Calculated properties

Calculations on a bilayer of α-In2Se3 (fourfold side down) sliding from AbBcA BaAcB to AbBcA CbBaC stacking (sites labeled bottom to top, uppercase for anions and lowercase for cations) with LDA (remark: not checked against measurements; rough, as the gap is nearly or fully closed; a layer's own planes slip at some shifts, so it may keep its form only by symmetry; a change to the β form may be easier than sliding) yield a sliding barrier (out of AbBcA CbBaC stacking) of 23.95 meV per unit cell, a sliding barrier per area (out of AbBcA CbBaC stacking) of 1.745 meV/Å² and a sliding barrier (out of AbBcA BaAcB stacking) of 22.55 meV per unit cell.
With r2SCAN+rVV10, we obtain for a bilayer of α-In2Se3-type Ga2S3 (fourfold side down) sliding from AbBcA BaAcB to AbBcA CbBaC stacking (sites labeled bottom to top, uppercase for anions and lowercase for cations) (remark: not checked against measurements; a change to the β form may be easier than sliding) a sliding barrier (out of AbBcA BaAcB stacking) of 15.61 meV per unit cell, a sliding barrier per area (out of AbBcA BaAcB stacking) of 1.396 meV/Å² and a sliding barrier (out of AbBcA CbBaC stacking) of 13.49 meV per unit cell.
Calculations on 2L H-MoTe2 (parallel, AbA BcB → AbA CaC sliding) (2 GPa pressure applied perpendicular to the layers, first letter is the lowest site, anion sites in capitals) with rev-vdW-DF2 (remark: not checked against measurements; sensitive to the choice of valence shells) yield an activation energy for interlayer sliding of 41.84 meV per unit cell, a lateral sliding barrier divided by the in-plane cell area of 3.893 meV/Å^2 and a peak interlayer shear stress τ_max of 965 MPa.